Simulation summary

## rhombohedral Ba₂PtSi (space group R3m, #160), neutral vacancy on the Pt sublattice, 28-atom simulation cell, with respect to the elemental phases
PET-MAD-S 1.6 (machine-learned potential) results
formation energy: 2.7 eV

## FeCo6Ga3 (space group P21/m)
vdW-DF-cx results
density of states within about 0.4 eV of the Fermi level: 0.894 states/eV per atom
spin polarisation near the Fermi level: -43.42 %
largest spin moment on one atom: 2.717 μB